Computed values

Compound  Space group  System  Method  Remark  Result
Ag₂Ga₉Mg₃  C2/m, #12  Pb substituting for Ag, 1 in every 4 substituted  PBEsol+D3(BJ)  doubtful: it includes the strain energy of another functional's geometry  ΔE_sub 1.8 eV
YAgW2O8  C2/m  neutral W vacancy (6-fold site), 24-atom cell  WC  doubtful  calculated width of the largest electronic gap close to E_F 1.552 eV
tin ditelluride  P-3m1, #164  -  optB86b-vdW  -  ΔE_f -0.1 eV atom⁻¹
Ni₂Ta₃(110)  I4/mmm, #139  6.7 Å thin film  r2SCAN  -  DOS within ~0.2 eV of E_F 1.227 states/eV per atom
PtSSe  R-3m  -  HSE06+D3  -  cell parameter a 3.607 angstrom; c lattice constant 32.49 angstrom; ρ_calc 8.329 g/cm^3; nearest-neighbor distance averaged over all atoms 2.421 angstrom; avg. interlayer spacing 5.416 angstrom
CaMgCu  Pbcm  In substituting for Mg, 1 in 8  PBEsol  -  ΔE_sub -0.6 eV
ordered Mg₀.₆Zn₀.₄  Immm, #71  -  PET-OMat-S (machine-learned potential)  -  ΔE_f -0.1 eV atom⁻¹
Al₈Co₂IrNi₄Ru  Fmm2, #42  -  r2SCAN  doubtful: it includes the strain energy of another functional's geometry  energy relative to the composition-weighted average of RuCoNi₂Al₄ and IrCoNi₂Al₄ in their Pmm2 forms -17.11 meV/atom
AgIn₅  -  (010) surface slab, about 13 Å thick, with cadmium in place of the outermost indium  optB88-vdW  doubtful  DOS within ~0.2 eV of E_F 0.393 states/eV per atom
LaPtBN  P4/nmm  Y substituting for La, 1 in 8  AM05  doubtful: it includes the strain energy of another functional's geometry  ΔE_sub -0.1 eV
PdYZn₄  F-43m, #216  Hf substituting for Y, 1 in every 4 substituted  r2SCAN+SOC  doubtful: the cells may differ in a second way, such as a distortion that only some of them made, so their differences needn't come from the stated change  ΔE_sub 1.0 eV
PdPt2Ni5  Cmmm  -  MACE-MPA-0 (machine-learned potential)  -  incompressibility 205 GPa